an extra C atom in amorphous Ta36Si14N50, mean over cells, at the most stable site; r2SCAN meta-GGA (remark: a learned potential made the glass); distance from C to the nearest host atom 1.88 Å; coordination number of C 4.7
additional C atom in a-WSi₂, mean over cells, at the highest saddle of the easiest endless path; r2SCAN meta-GGA (remark: a learned potential made the glass); distance from C to the nearest host atom 1.88 Å; coordination number of C 4.3